{"formula": "AlMe2Cl adsorbed on α-cristobalite SiO2(101) with 4.9 Si-CH3 per nm²", "case": "coverage 0.61 per nm², intact", "xc": "HSE06-D3//r2SCAN+rVV10", "remark": "not checked against measurements", "adsorption energy referenced to half a gas-phase [AlMe2Cl]2 molecule [eV]": 0.23}
{"formula": "one HF molecule on free-standing graphene with a divacancy whose 4 rim atoms are replaced by O", "xc": "RPBE-D3(0) on r2SCAN+rVV10 geometries", "remark": "r2SCAN+rVV10 missed its lab check on the few such cases measured", "energy of physisorption (negative if energetically favourable) [eV]": -0.280}
{"formula": "surface-bound atomic hydrogen on copper (110)", "case": "most favorable site, 1.8 H atoms nm⁻²", "xc": "RPBE on rescaled rev-vdW-DF2 geometries", "remark": "the same calculation in rev-vdW-DF2 missed its lab check on pure metals", "H binding energy on the surface relative to half a gas-phase H2 molecule (negative if exothermic) [eV]": 0.04}
{"formula": "AlCl3 on GaN(0001), top Ga atoms three-quarters NH2-terminated and one-quarter NH3-terminated", "case": "not dissociated, surface concentration 0.95E14 cm-2", "xc": "ωB97M-V//r2SCAN+rVV10", "remark": "not checked against measurements; the slab has an unscreened polarization field", "adsorption energy E_ads, with ½ E(Al2Cl6) as the adsorbate reference [eV]": -1.19}
{"formula": "atomic F on the stepped Mo(321) surface", "case": "most favorable site, 1.8 F atoms nm⁻²", "xc": "r2SCAN+rVV10 on rescaled rev-vdW-DF2 geometries", "remark": "the same calculation in rev-vdW-DF2 missed its lab check on pure metals", "adsorption energy (F taken from gaseous HF minus ½ H2, negative if exothermic) [eV]": -2.18}
{"formula": "AlCl3 on the fully Si–H terminated Si(110) surface", "case": "not dissociated, surface concentration 0.80E14 cm-2", "xc": "rev-vdW-DF2//r2SCAN+rVV10", "remark": "not checked against measurements", "adsorption energy E_ads, with ½ E(Al2Cl6) as the adsorbate reference [eV]": 0.01}
{"formula": "one H2 molecule on free-standing monolayer 1H-MoS2 with two S vacancies, one in each face and as close as they can be", "xc": "r2SCAN+rVV10", "remark": "r2SCAN+rVV10 missed its lab check on the few such cases measured; the molecule can also react with the sheet", "energy of physisorption (negative if energetically favourable) [eV]": -0.064}
{"formula": "TiN(111) with 1 ML NH on the next N sites and adsorbed BH3", "case": "not dissociated, surface concentration 1.08E14 cm-2", "xc": "RPBE", "remark": "not checked against measurements; an idealized termination; a bond of the surface opens", "adsorption energy E_ads, with ½ E(B2H6) as the adsorbate reference [eV]": 0.25}